First-principles data

Calculations on a CH2NCH2 adsorbate on Si-terminated NiSi2(111) bearing 7.8 O atoms nm⁻² (in-plane cell area 1.15 nm²) with rev-vdW-DF2 (remark: the surface itself rearranges; the layer rearranges into a lower form than its reference; an adsorbed state may be short-lived; the layer has a lower arrangement that the search missed; the search may have missed a lower arrangement of the layer; may include a further rebuilding of the surface) yield a d_min(C–Si), adsorbate C to surface Si of 1.95 Å, a d_min(N–Si), adsorbate N to surface Si of 1.75 Å, a d_C–H of the adsorbed species of 1.10 Å and a longest C-N bond length in the adsorbate of 1.46 Å.